Simulation summary

Crystal, Space group, Case, Theory, Relaxation volume in a 96-site supercell [Å^3]
ZrAl, "Cmcm, #63", vacancy on the zirconium sublattice, r2SCAN, -5.0